Computed values

With DFT (r2SCAN), we obtain for the Σ59 (553)[1-10] symmetric tilt grain boundary in rock-salt TiN a radius of the largest interstitial hole, to the nearest nucleus of 2.06 Å.